First-principles data

PBEsol run on yttrium tantalate (YTaO4) (Pmn21), (100) slab, slab thickness = 5.3 Å finished: electron affinity χ = 2.9 eV